DFT results

CdZn2S3 [P3m1], neutral Zn vacancy (site 1 of 2), 24-atom cell, from the pure elements by PET-OMat-S (machine-learned potential) => defect formation enthalpy ΔHf 3.98 eV
FeSi-type RuSi, (001) surface, film 7.0 angstroms in thickness by RPBE (remark: doubtful: it includes the strain energy of another functional's geometry) => surface energy γ 1.91 J/m2